{"compound": "hydroxylated α-cristobalite SiO₂(101) surface with a single-silanol density of 4.9 OH/nm²", "system": "etch step (*NH)3SiF + HF(g) + HF(g) → (*NH)2SiF2 + *NH2 + HF(g) (HF breaking the Si-N back bond, with a second HF as the proton's relay; NH in place of three of the site's O neighbours), 1.63 nm² cell", "method": "transition-state theory on HSE06-D3(BJ)//r²SCAN+rVV10", "remark": "r2SCAN+rVV10 missed its lab check on barriers; a higher saddle may lie on the way; the products lie above the transition state; the saddle covers only a later part of the step", "log10 of the surface reaction rate constant in s⁻¹ at 25 °C, from the adsorbed state": 4.0, "log10 of the surface reaction rate constant in s⁻¹ at 250 °C, from the adsorbed state": 7.6, "log10 of the surface reaction rate constant in s⁻¹ at 600 °C, from the adsorbed state": 9.6}